Calculated properties

We ran HSE06 on r2SCAN geometries on an O atom (bonded to 3 In and 1 Ga; 3.10 Å from the defect) at interstitial H (charge +1; as a hydroxyl; nearest metals In at 2.6 Å, In at 2.6 Å, In at 2.6 Å, Zn at 2.7 Å and Zn at 3.0 Å) in amorphous InGaZnO₄ quenched at 3 K/ps (remark: such values missed their lab check; a learned potential made the glass) and found that its NQCC C_Q for ¹⁷O is 2.88 MHz.